First-principles data

Task: estimate the r²SCAN+rVV10 result for FeRhPdZn (110) (F-43m) (6.3 Å thick film).
Answer: magnetic moment 1.05 μB/atom